Simulation summary

We ran r2SCAN on O substituting for H in epsilon-TiH2 (I4/mmm) (25% O) and found that its electronic DOS in a window of about ±0.4 eV centered on the Fermi energy is 0.368 states/eV per atom.
We ran optB88-vdW on Ru4IrCu3Al6 (Amm2) and found that its electronic DOS in a window of about ±0.4 eV centered on the Fermi energy is 0.489 states/eV per atom.
We ran PBEsol on the neutral N vacancy (VN) (site 1 of 3) in Nb2Hf4C3N3 (Pm, no. 6) (24-atom cell) and found that its electronic DOS in a window of about ±0.4 eV centered on the Fermi energy is 0.292 states/eV per atom.
We ran PBEsol on the neutral Ni vacancy (VNi) (site 2 of 2) in NiPdGeSi (Pm, no. 6) (32-atom cell) and found that its electronic DOS in a window of about ±0.4 eV centered on the Fermi energy is 0.290 states/eV per atom.
When MoWReO9 (P2/m, no. 10) is calculated with revPBE, the electronic DOS in a window of about ±0.4 eV centered on the Fermi energy is 0.135 states/eV per atom.
We ran PBEsol on Al4Ir2Ru2Mo (P3m1, no. 156) and found that its electronic DOS in a window of about ±0.4 eV centered on the Fermi energy is 0.729 states/eV per atom.
When neutral Si on the Pd site (SiPd) in PdRuSi4 (R-3m, no. 166) (24-atom cell) is calculated with r2SCAN, the electronic DOS in a window of about ±0.4 eV centered on the Fermi energy is 0.328 states/eV per atom.
We ran LDA on Ge2SiC (P3m1, no. 156) and found that its electronic DOS in a window of about ±0.4 eV centered on the Fermi energy is 0.141 states/eV per atom.
When a Mg-for-Tl substitution (MgTl) in TlLi3Te3 (Pm-3m, no. 221) (1 in 8) is calculated with r²SCAN+rVV10 (remark: doubtful), the electronic DOS in a window of about ±0.4 eV centered on the Fermi energy is 0.368 states/eV per atom.
When a Sc-for-In substitution (ScIn) in RuIn (Pm-3m, no. 221) (1 in 16) is calculated with PBEsol (remark: doubtful), the electronic DOS in a window of about ±0.4 eV centered on the Fermi energy is 0.925 states/eV per atom.
We ran LDA (VWN) on fcc copper and found that its electronic DOS in a window of about ±0.4 eV centered on the Fermi energy is 0.287 states/eV per atom.
We ran PBEsol on a Mg-for-Ga substitution (MgGa) (next to 1 N) in Ga2NP (P3m1, no. 156) (1 in 18) and found that its electronic DOS in a window of about ±0.4 eV centered on the Fermi energy is 0.114 states/eV per atom.
We ran optB88-vdW on Ti2CN (Pmmn, no. 59) and found that its electronic DOS in a window of about ±0.4 eV centered on the Fermi energy is 0.280 states/eV per atom.
We ran r²SCAN+rVV10 on hexagonal ditantalum nitride (P-31m, no. 162) and found that its electronic DOS in a window of about ±0.4 eV centered on the Fermi energy is 0.345 states/eV per atom.
We ran PBEsol on a neutral Cu interstitial (Cu_i) in GaIn3As2Sb2 (Pm, no. 6) (32-atom cell) and found that its electronic DOS in a window of about ±0.4 eV centered on the Fermi energy is 0.386 states/eV per atom.
When TlZr3 (Pm-3n, no. 223) is calculated with PBEsol, the electronic DOS in a window of about ±0.4 eV centered on the Fermi energy is 0.978 states/eV per atom.
When Au2CuSn3 (P-3m1) is calculated with PBEsol, the electronic DOS in a window of about ±0.4 eV centered on the Fermi energy is 0.344 states/eV per atom.
When Ag3Li (P6_3/mmc, no. 194) (under +3% of biaxial strain in the (0001) plane) is calculated with PBE, the electronic DOS in a window of about ±0.4 eV centered on the Fermi energy is 0.294 states/eV per atom.
When a two-dimensional (2D) nanosheet of Sn2GeTe6 is calculated with r2SCAN, the electronic DOS in a window of about ±0.4 eV centered on the Fermi energy is 0.492 states/eV per atom.
We ran LDA on a neutral H interstitial in Sr4PtAu3As4 (P63/mmc) (24-atom cell) and found that its electronic DOS in a window of about ±0.4 eV centered on the Fermi energy is 0.213 states/eV per atom.
We ran r2SCAN on ThAsTe (P4/nmm, no. 129) and found that its electronic DOS in a window of about ±0.4 eV centered on the Fermi energy is 0.255 states/eV per atom, its polycrystalline shear modulus in the Voigt-Reuss-Hill approximation is 39.12 GPa, its Hill Young's modulus E_H is 100.6 GPa, its C11 is 124.4 GPa, its C12 is 52.97 GPa and its C13 is 58.35 GPa.
When a neutral Ru-on-Li antisite in LiRuZn2 (Fm-3m) (32-atom cell) is calculated with PBEsol, the electronic DOS in a window of about ±0.4 eV centered on the Fermi energy is 0.594 states/eV per atom.
We ran LDA on W substituting for Ti (6-fold site) in TaTi2C2Si (P-6m2) (25% W) and found that its electronic DOS in a window of about ±0.4 eV centered on the Fermi energy is 0.372 states/eV per atom.
We ran r²SCAN+D3(BJ) on a P-for-Se substitution (PSe) (site 2 of 4) in MoTaSe4 (P-3m1, no. 164) (1 in 24) and found that its electronic DOS in a window of about ±0.4 eV centered on the Fermi energy is 0.333 states/eV per atom.
We ran PBEsol on NiPtGe2 (100) (Pmn2_1, no. 31) (7.2 Å film) and found that its electronic DOS in a window of about ±0.4 eV centered on the Fermi energy is 0.503 states/eV per atom.
We ran PBEsol+D3(BJ) on CuGaS2 (P4/mmm) and found that its electronic DOS in a window of about ±0.4 eV centered on the Fermi energy is 0.369 states/eV per atom.
We ran vdW-DF-cx on a Cl-for-N substitution (ClN) (site 5 of 6) in Nb3Ta2TiN6 (P3m1, no. 156) (16.7% Cl) and found that its electronic DOS in a window of about ±0.4 eV centered on the Fermi energy is 0.361 states/eV per atom.
We ran PBE on neutral Na on the In site (NaIn) in In2AgNa3 (Fd-3m, no. 227) (24-atom cell) and found that its electronic DOS in a window of about ±0.4 eV centered on the Fermi energy is 0.365 states/eV per atom.
When a W-for-Mo substitution (WMo) in AlMoB MAB phase (Cmcm, no. 63) (10% W) is calculated with r2SCAN, the electronic DOS in a window of about ±0.4 eV centered on the Fermi energy is 0.203 states/eV per atom.
When an Au-for-Cu substitution (AuCu) in SnCuAg (I4/mmm, no. 139) (25% Au) is calculated with WC, the electronic DOS in a window of about ±0.4 eV centered on the Fermi energy is 0.334 states/eV per atom.
When a Ga-for-Si substitution (GaSi) (site 5 of 7) in MoSi7C8 (R3m, no. 160) (14.3% Ga) is calculated with PBEsol (remark: doubtful: the average over energy may be far from the value at the Fermi level itself, and can even change the other way), the electronic DOS in a window of about ±0.4 eV centered on the Fermi energy is 0.112 states/eV per atom.
We ran PBE+SOC on Ir3Ru (Pm-3m, no. 221) and found that its electronic DOS in a window of about ±0.4 eV centered on the Fermi energy is 0.991 states/eV per atom.